Q: What does r2SCAN+rVV10 give for zirconium monotelluride (10-10) on arsenic trisulfide (010), lattice match 2 (remark: this method failed a lab check: work of separation)?
A: The work of separation is 0.270 J/m².

Task: estimate the r2SCAN+rVV10 with HSE06 band edges result for gold(110) on RbHoS2(10-14) (remark: this method failed a lab check: a barrier's change between two metals on one substrate; 4f levels left out).
Answer: electron barrier 1.00 eV and hole barrier 2.15 eV

Q: What does r2SCAN+rVV10 with HSE06 band edges give for the niobium(110)/ML hafnium diselenide junction (remark: this method failed a lab check: a barrier's change between two contacts, against spectra)?
A: The electron barrier is 0.184 eV and the hole barrier is 0.952 eV.

Q: What does r2SCAN+rVV10 give for lithium(110) on AuZn(111), lattice match 4?
A: The work of separation is 2.32 J/m², the shortest distance across is 2.48 Å and the contact potential is -1.35 eV.